DFT results

- step CH2OH* → CH2* + OH* on the θ phase of CuAl2, (101) facet, Al/Cu-terminated: rev-vdW-DF2 (remark: this method missed its lab check) activation barrier from the adsorbed reactant 0.65 eV
- anatase TiO2, vanadium at the Ti position, total magnetization (μB): 1 for q = +2, 0 for q = +1: DFT-HSE06 (remark: the same atoms are lower as another defect; such barriers missed their lab check, and real ones can be far lower) classical capture barrier from the configuration-coordinate curves (electron capture at charge +2) 0.45 eV
- HfSiO4 (No. 141), Va_O–Si_Hf complex, charge -1, spin 1/2, about C1 symmetry, nucleus: O with 1 Si at 1.61 Å and 1 Hf at 2.02 Å, 2.54 Å from the atom with the most spin: DFT-HSE06 isotropic ¹⁷O hyperfine coupling a -22.3 MHz, axial ¹⁷O hyperfine coupling b (A∥ = a + 2b) -5.38 MHz, quadrupole coupling eQVzz/h of ¹⁷O -3.34 MHz, field-gradient asymmetry η 0.24, net spin on the atom (in its Voronoi cell) 0.040 electrons, net s spin on the atom (in its PAW sphere) 0.003 electrons
- Pt3Ge2 (No. 63): r2SCAN + SOC (remark: not checked against measurements; the lattice has imaginary phonons at 295 K in one or more functionals) Fermi surface area summed over both spins 22.0 Å⁻², mean Fermi velocity 6.81 ×10⁵ m/s, density of states at the Fermi level 0.363 states/(eV atom)
- H-terminated Si(100)-(2×1) (one H per dimer atom), band of the antisymmetric C-H stretch of CH3 bonded to N (the lower in wavenumber of 2 such; 2 modes per cell) at the reacting site after the step Si-H* + Mo(NtBu)2(NMe2)2 → Si-Mo(NtBu)2(NMe2)* + HNMe2, supercell cross-section 1.2 nm²: DFT-PBEsol (remark: the product may have lower forms) mean length of the stretching bonds 1.109 Å
- amorphous Ga-Zn-O with Ga:Zn = 1:2, Ga atom (with a share of the trapped electrons; neighbours O at 1.89, 1.93 and 1.96 Å; nearest metal Ga at 2.52 Å; 1.64 Å from the defect) at an O vacancy with one H 2.8 Å away (charge -1; as H on metal; the missing O was bonded to 3 Ga; the metals nearest to the vacant site are Ga at 1.5 Å, Ga at 1.6 Å, Ga at 2.5 Å, Zn at 3.3 Å and Zn at 3.7 Å): DFT-r2SCAN (remark: such values missed their lab check; a learned potential made the glass; metals trap two of the electrons, and in HSE06 such forms are almost never as stable as charge +1; the sign means little, as η is near 1) quadrupole coupling C_Q of ⁷¹Ga 21.5 MHz, field-gradient asymmetry η 0.99
- H2O* dissociation to OH* and H* on the Ir(211) surface at a Cp precoverage of 1.6 nm⁻², cell cross-section 1.82 nm^2: optB88-vdW//rev-vdW-DF2 (remark: not checked against measurements) reaction energy (each species adsorbed separately) -0.68 eV
- InP (No. 186), wurtzite-type, sheared along [-12-10] on (10-10) with the remaining stresses relaxed to zero: DFT-r2SCAN strain energy (at 1.4% shear strain) 0.5 meV/atom, strain energy (at 3.5% shear strain) 3.3 meV/atom, strain energy (at 7% shear strain) 13.1 meV/atom, strain energy (at 10.5% shear strain) 29.0 meV/atom, strain energy (at 14% shear strain) 50.4 meV/atom, strain energy (at 17.5% shear strain) 76.1 meV/atom
- Si(OSiH3)2(OH)–OH + H2O (aqueous Si–O cleavage assisted by H3PO4, SiO2 cluster model), 3 additional explicit water molecules, 1 M etchant, associative mechanism: PBE0-D3(BJ)/SMD//B3LYP-D4 (remark: this method missed its lab check) Gibbs energy barrier at 25 °C (largest rise from the reactants or any minimum reached first) 77.3 kJ/mol, log10 of the Eyring rate per bond in s⁻¹ (25 °C, 1 mol/L of etchant) -0.7
- clean diamond(100) in the symmetric-dimer (2×1) structure, Mo atom (bonded to 2 O and 2 Cl, and to 2 C of the surface) of intact adsorbed MoO2Cl2, adsorption density 0.99 nm⁻²: PBEsol ΔSCF on r2SCAN+rVV10 geometries (remark: its lab check passed, but had no case like this; partly dissociated, with a bond stretched by over 18%; its calibration, in a metal, may not carry over; less sure, as electrons probably drifted into a level that the hole pulls down; less sure for a transition metal in a compound) core-level Mo 3d5/2 binding energy (from the vacuum level of the adsorbate-free surface, calibrated to one measured line) 236.02 eV
- slab model of the tetragonal HfO2 (112) surface (P42/nmc, free-standing, 8 cation layers), Miller indices referred to a 3.6 × 3.6 × 5.2 Å cell, 1 NH3 adsorbed per 36 Å² surface cell on each side: one-shot HSE06 on r2SCAN+rVV10 orbitals and geometries (remark: not checked against measurements; it may have no barrier to the lower form; sensitive to the arrangement of H; only metastable; the k-mesh can miss a band edge) electron affinity (from the bulk band edge, face with the higher vacuum level) 1.83 eV, electron affinity (from the bulk band edge, face with the lower vacuum level) 1.75 eV
- Ge, C_Ge–Bi_Ge complex, at the experimental lattice parameters, charge state +1: DFT-r2SCAN (remark: such values missed their lab check; one k-point can split like atoms by about 0.3 eV) initial-state Ge 2p binding-energy shift from the perfect crystal (mean over 3 atoms 2.7 Å from the defect's centre) 0.61 eV, initial-state Ge 2p binding-energy shift from the perfect crystal (mean over 3 atoms 3.4 Å from the defect's centre) 0.43 eV, initial-state Ge 2p binding-energy shift from the perfect crystal (mean over 5 atoms 4.0 Å from the defect's centre) 0.25 eV, initial-state Ge 2p binding-energy shift from the perfect crystal (mean over 3 atoms 4.8 Å from the defect's centre) 0.16 eV, initial-state Ge 2p binding-energy shift from the perfect crystal (mean over 2 atoms 5.3 Å from the defect's centre) 0.26 eV
- AlHF* → AlF* + H* on Al/Ru-terminated RuAl(110): RPBE//rev-vdW-DF2 (remark: this method puts whole depositions too far uphill) reaction energy (each species adsorbed separately) 0.09 eV
- bare Pt(111), Si atom (in SiH3; bonded to 3 H, and to Pt of the surface) of the adsorbed product of the step SiH4 → SiH3* + H*, coverage 0.94 per nm²: RPBE ΔSCF on r2SCAN+rVV10 geometries (remark: not checked against measurements; the program warned about the relaxation's electronic state; the product may have lower forms) core-level Si 2p3/2 binding-energy shift (relative to Si bonded to 4 H in gaseous SiH4, after adding the adsorbate-free surface's work function) -2.49 eV
- HfZrO4 (Cmmm), Be on Zr's site: DFT-r2SCAN unpaired electrons (charge +3) 1, unpaired electrons (charge +2) 0.0, unpaired electrons (charge -1) 1, unpaired electrons (charge -2) 0.0, local moment on the Be atom (charge +3, in its PAW sphere) 0.00 μB
- a Si dangling bond (backed by two O and one Si) near the interface of SiO2 on Si(001) (model 2), 0.9 Å into the amorphous SiO2 from interface 1, total charge +1, reaction: Si-H → H in one of that atom's back bonds: DFT-r2SCAN (remark: one path at one site in one model; the bonds that change differ from those named; only H's modes are counted; the same calculation in HSE06 missed its lab check) zero-point correction to the forward barrier (with hydrogen) -0.052 eV, zero-point correction to the forward barrier (with deuterium) -0.037 eV, zero-point correction to the reverse barrier (with hydrogen) -0.022 eV, zero-point correction to the reverse barrier (with deuterium) -0.015 eV, zero-point correction to the reaction energy (with hydrogen) -0.030 eV, zero-point correction to the reaction energy (with deuterium) -0.021 eV